{"formula": "gaseous Sc(NEtMe)2(OH)", "case": "name: bis(ethylmethylamido)(hydroxo)scandium", "xc": "ωB97M-V//ωB97X-D3(BJ)", "N 2p share of the orbital emptied by vertical ionization [%]": 71, "H 1s share of the orbital emptied by vertical ionization [%]": 18, "Sc 3d share of the orbital emptied by vertical ionization [%]": 5, "root-mean-square radius of the orbital emptied by vertical ionization [Å]": 1.6}
{"formula": "gaseous La(NEtMe)2(OH)", "case": "name: bis(ethylmethylamido)(hydroxo)lanthanum", "xc": "ωB97M-V//ωB97X-D3(BJ)", "N 2p share of the orbital emptied by vertical ionization [%]": 71, "H 1s share of the orbital emptied by vertical ionization [%]": 18, "La 5d share of the orbital emptied by vertical ionization [%]": 6, "root-mean-square radius of the orbital emptied by vertical ionization [Å]": 1.6}